Calculated properties

alpha-Al2O3 [R-3c], C on Al's site, net spin 1 μB at charge 0 and 0 μB at charge -1 by HISS + one-dimensional multiphonon theory with HSE06 coupling (remark: it has rearranged away from the named sites; depends on where the coupling is taken; such values missed their lab check badly, and real capture can be far faster) -> electron-capture cross section of the 0 charge state at 300 K, direct multiphonon process 3.2e-15 cm²
Ar at the Σ19 symmetric tilt grain boundary of bcc Mo with boundary plane (116) and tilt axis [1-10], A = 0.61 nm² per solute by RPBE (remark: only its sign in r2SCAN was checked against measurements) -> change in ideal work of separation per segregant atom, Rice-Wang thermodynamic model, segregant at its most favourable site on either fracture surface (negative if embrittling) -5.72 eV
pristine Ru(0001) slab, band of the symmetric Ru-C stretch of CH3 bonded to three Ru (one mode per cell) at the reacting site after the step SiMe3* → SiMe2* + Me* (earlier: SiMe3(NMe2) dissociates at its bond to NMe2), cell covering 1.0 square nanometres by rev-vdW-DF2 (remark: not checked against measurements; the product may have lower forms) -> per-cell infrared absorption intensity for light polarized normal to the surface 0.1 km/mol
sphalerite (ZnS), Ti(Zn), charge-state-specific ground-state geometry by hybrid DFT (HSE06) (remark: not checked against measurements) -> formation energy change ΔE_form of the defect in charge state 0 for a -1.5% hydrostatic change in cell volume 54 meV, formation energy change ΔE_form of the defect in charge state 0 for a +1.5% hydrostatic change in cell volume -52 meV, E_f(ε) − E_f(0) for charge state q = 0, biaxial strain ε = -2% in the (001) plane, most favorable orientation 52 meV, E_f(ε) − E_f(0) for charge state q = 0, biaxial strain ε = +2% in the (001) plane, most favorable orientation -63 meV, change in defect formation energy at -1% strain under uniaxial stress along [110] for charge state 0, most favorable orientation 14 meV, change in defect formation energy at +1% strain under uniaxial stress along [110] for charge state 0, most favorable orientation -16 meV
gaseous Cu(nacnac)(NCMe), name: (acetonitrile)(N,N'-dimethyl-2,4-pentanediiminato)copper by G0W0@ωB97X-D3(BJ)//ωB97X-D3(BJ) (remark: not checked against measurements) -> vertical ionization energy from occupied level 13 (counted from the HOMO, degenerate levels as one) 13.1 eV, vertical ionization energy from occupied level 14 (counted from the HOMO, degenerate levels as one) 13.5 eV, vertical ionization energy from occupied level 15 (counted from the HOMO, degenerate levels as one) 13.5 eV, vertical ionization energy from occupied level 16 (counted from the HOMO, degenerate levels as one) 13.7 eV, vertical ionization energy from occupied level 17 (counted from the HOMO, degenerate levels as one) 13.9 eV, vertical ionization energy from occupied level 18 (counted from the HOMO, degenerate levels as one) 14.3 eV
hydroxyl-terminated bixbyite Y2O3(111) with 3.1 bridging OH groups per square nanometer, Si atom (in C3H9Si; bonded to 3 C, and to O of the surface) of reacted SiMe3Cl (split into C3H9Si (on O) and Cl (on Y)), surface concentration Γ = 0.52 nm⁻² by HSE06 ΔSCF on r²SCAN+rVV10 geometries (remark: its lab check passed, but had no case like this; other products may be lower) -> EB(Si 2p3/2) (adsorbate-free surface E_vac = 0, calibrated to one experimental line) 104.66 eV
Al [Fm-3m], Ir randomly substituted for Al, c = 2.9/100 per lattice site, no phonons, direction-averaged by r²SCAN + Kubo-Greenwood on PBEsol geometries -> electrical resistivity in the T → 0 limit 12.0 μΩ-cm, ρ_res/c (c = defect concentration) 4.2 μΩ cm per % of sites
the gas-phase dissociative ionization e⁻ + Mg(OiPr)2 → Mg(OiPr)⁺ (rearranged) + OiPr + 2 e⁻ by r²SCAN-D4//ωB97X-D3(BJ) (remark: not checked against measurements) -> reaction threshold energy from thermochemistry at 0 K 10.96 eV